r2SCAN+D4 gives LuY2O3Cl3 (space group Pmmn) a formation enthalpy of -3.43 eV per atom. DFT-PBE gives EuCs2SiTe4 (space group I-42m, No. 121) a mass per unit volume of 4.64 g/cm^3, an energy relative to competing phases of 85 meV atom⁻¹ and an E_coh of 3.07 eV per atom. hybrid DFT (HSE06) predicts that NbTl3Te4 (space group I-43m, No. 217) has a volume of 37.0 Å³ per atom. DFT-PBEsol predicts that Nb4Ba3O12 (space group P4/mmm, No. 123) has a formation enthalpy of -2.94 eV per atom.